| Compound | Space group | System | Theory | Donor level (+1/0) above Ev [eV] | Donor level (+1/0) below Ec [eV] |
|---|---|---|---|---|---|
| ZnSr2P2 | No. 36 | Al_Zn center | r2SCAN+rVV10 with HSE06 band edges | 1.52 | 0.02 |